Crystal  Symmetry  Case  Theory  Remark  Computed E_gap [eV]  measured
In₄SnSb₂Se  Aem2  -  r2SCAN  -  0.00  -
Pb₄ZnSe₄Te  Cm  at the lattice parameters of Pb₄SnSe₄Te  HSE06  -  1.17  -
Fe6C3N2  R-3m  at 6 GPa  HSE06  -  0.00  -
Cu2ZnSnS4  Pmn21  at 4 GPa  HSE06  -  1.53  -
NiAs-type IrSn  P63/mmc  at 6 GPa  sX-LDA  -  0.00  -
cadmium fluoride  Pnma  +1% biaxial strain parallel to (010)  BLYP  -  2.87  unstrained CdF2 (cubic fluorite, Fm-3m): band gap 8.0 eV
PdCu2Li2  R-3m  on the lattice of PdCu2Zn2  HSE03  -  0.00  -
InAlWO₆  P-31c  -  HSE06  -  4.01  -
Sc₄SiGeO₁₀  I-4m2  under +3% shear between [110] and [001]  PBEsol  -  2.70  -
wurtzite-stannite Cu₂HgSiSe₄  -  -  r2SCANh  -  0.93  -
rocksalt cadmium oxide  -  -1% biaxial strain parallel to (110)  HSE06  -  0.88  unstrained CdO (Fm-3m): optical gap 2.1 eV (mostly optical gaps, may exceed electronic gap)
AuBiTe  C2/c  +1.6% biaxial strain parallel to (001)  r2SCAN+D3(BJ)-ATM  doubtful: the gap is so narrow that the bands may be crossed or inverted  0.14  -